Within PBEsol, perovskite SrSnO3 ((111) film at 0% biaxial strain, space group Pnma, pseudocubic axes a ≤ b ≤ c, single domain at 0 K and fixed strain) (remark: not checked against measurements) is found to have a mean static permittivity of 17.2, a static permittivity normal to the film of 17.8, a static permittivity along a of 18.0, a static permittivity along b of 16.8 and a static permittivity along c of 16.8.
the ionizing electron collision that splits a free ZrH molecule to give H + Zr⁺ + 2e was studied in B2GP-PLYP-D3(BJ)//ωB97X-D3(BJ) (remark: not checked against measurements; a ground state's spin is unsure; an atom's spin-orbit lowering may be too small), where its thermochemical threshold energy at 0 K equals 8.90 eV.
A Ga atom (bonded to 5 O at 1.88 to 2.05 Å) (the higher in coupling of 2 such) in amorphous Ga2O3 (defect-free, quenched sample 3) was studied in r²SCAN (remark: such values missed their lab check; a learned potential made the glass), where its quadrupole coupling C_Q of ⁷¹Ga equals 8.5 MHz and its field-gradient asymmetry η equals 0.63.
Within ωB97M(2) with measured sublimation enthalpies and rev-vdW-DF2's formation energy of the solid, the reaction Ni(CH2CHCH2)Cp(g) + 1/2 Si2H6(g) → NiSi(s) + 8/5 CpH(g) + 17/10 H2(g) (remark: the same calculation in ωB97M-V missed its lab check) is found to have a reaction enthalpy at 298 K of -0.20 eV.
Within ωB97M-V//ωB97X-D3(BJ), the gas-phase oxidative addition IrCp(CO) + CH3OH → IrH(CH3O)Cp(CO) is found to have a Eckart tunneling factor at the highest transition state (100 °C, singlet path) of 1, a Eckart tunneling factor at the highest transition state (200 °C, singlet path) of 1, a Eckart tunneling factor at the highest transition state (300 °C, singlet path) of 1 and a Eckart tunneling factor at the highest transition state (400 °C, singlet path) of 1.
Within r²SCAN, amorphous indium gallium oxide (1:5 In:Ga) with one O replaced by N (charge -1, as a nitride ion, with N bonded to Ga at 1.91 Å, Ga at 1.92 Å, Ga at 2.10 Å, In at 2.19 Å) (remark: a learned potential made the glass) is found to have a highest harmonic wavenumber of the defect's atoms, with the host held of 744 cm-1 and a Bader charge of that N of -1.59 e.
Within ωB97M-V//ωB97X-D3(BJ), gaseous SnMeI3 (name: triiodo(methyl)tin) (remark: not checked against measurements; probably a little low, as the bonds to iodine come out too short) is found to have a vertical electron affinity of 0.89 eV and an anion vertical detachment energy of 2.91 eV.
The reaction Si-C + HF → Si-F + H-C of one molecule with one Si-C bond in amorphous SiC:H with a hydrogen content of 42 at.% (simulation cell Si$_{40}$C$_{44}$H$_{60}$) (at one 1.95 Å bond picked as typical, with the attacked Si bonded to 1 H and 3 C, and the leaving C to 4 Si at angles of 108°, 109° and 110° to the bond, with the molecule beside it, before it reacts) was studied in r2SCAN+rVV10 (remark: the glass is a bond-switching model), where its distance from the attacked Si to the leaving C equals 1.93 Å, its distance from the attacked Si to the molecule's F equals 3.69 Å, its distance from the molecule's F to the transferred H equals 0.96 Å and its distance from the leaving C to the transferred H equals 3.81 Å.